Crystal  System  Method  Remark  Segregation energy from its most stable site in bulk Mo (negative if bound) (most stable site) [eV]
Si at the Σ3 (111)[1-10] symmetric tilt grain boundary in bcc Mo  1.45 solute atoms per nm²  r2SCAN  this method missed its lab check  -0.96